DD-RSH-CAM run on ordered YSc0.5In0.5N2 (Pmmm, orthorhombic) finished: computed minimum direct energy gap = 1.696 eV
SCAN0 run on Na4SiCN4 (C2/m, monoclinic) finished: computed minimum direct energy gap = 3.253 eV
DSH+SOC run on PbBr3 (C2/m) finished: computed minimum direct energy gap = 3.300 eV
optB88-vdW run on ordered Mg0.2Cd0.6Hg0.2Te (R3m, rhombohedral) finished: computed minimum direct energy gap = 0.248 eV
DD-r²SCANH run on Rb2AuCuSe2 (C2/m, monoclinic) finished: computed minimum direct energy gap = 3.168 eV
SCAN run on K2Mg2Si2O7 (P-31m, trigonal), 4.5 GPa finished: computed minimum direct energy gap = 6.388 eV
hybrid DFT (HSE06) run on SrCaAgBi (F-43m, cubic) finished: computed minimum direct energy gap = 0.217 eV
PBEsol+D3 run on SrGa2Se2Te2 (Cccm, orthorhombic) finished: computed minimum direct energy gap = 1.116 eV
hybrid DFT (HSE06) run on ordered Ga0.2Al0.8Sb0.6As0.4 (R3m, rhombohedral) finished: computed minimum direct energy gap = 0.607 eV, directional harmonic mean hole mass ⟨1/mh*⟩⁻¹ = 0.213 mₑ
hybrid DFT (HSE06) run on ordered In0.6Al0.4P0.4As0.6 (Imm2, orthorhombic) finished: computed minimum direct energy gap = 1.474 eV
evGW0@r²SCAN run on CaZn2PCl3 (Pm, monoclinic) finished: computed minimum direct energy gap = 3.742 eV
DFT (r2SCAN) run on MgZn2S3 (P-3m1, trigonal) finished: computed minimum direct energy gap = 1.658 eV